DFT results

Formula, Space group, System, Theory, Result
half-Heusler BiNiY, -, -, r²SCAN+rVV10, D_calc 8.95 g/cm^3; energy relative to the most stable decomposition products -6 meV atom⁻¹; cohesive energy 4.70 eV/atom
CuN₂P, P4₁, spin-unpolarized, GGA-PBE, D_calc 4.56 g/cm^3; cohesive energy 4.40 eV/atom